DFT results

## Mg7Ni16GaO32 [I-42m]
r²SCAN+U results
remark: the magnetic order is undecided
net spin moment: 0.30 μ_B/atom

## InAsSe [Pnma, orthorhombic]
optB86b-vdW results
net spin moment: 0.00 μ_B/atom

## Bi₄CdLa₂ [P4̄m2, tetragonal]
r²SCAN+rVV10 results
net spin moment: 0.00 μ_B/atom

## PrLi₂Ge₂ [I4/mmm, tetragonal]
DFT (r2SCAN) results
remark: 4f moments left out
net spin moment: 0.00 μ_B/atom